DFT results

crystal & symmetry & system & functional & result \\
\hline
rhombohedral C3N4Zr7 & R-3m & -1.5% [11-20] uniaxial strain, lateral dimensions fixed & DFT-PBEsol & density of states within about 0.4 eV of the Fermi level 0.264 states/eV per atom; energy relative to the unstrained cell 4.458 meV/atom; uniaxial stress, positive in tension -7.617 GPa \\
hexagonal Bi2FeNb6 & P-62m & - & hybrid DFT (HSE06) & lowest optical phonon at the zone centre (negative if imaginary) -35.66 cm⁻¹ \\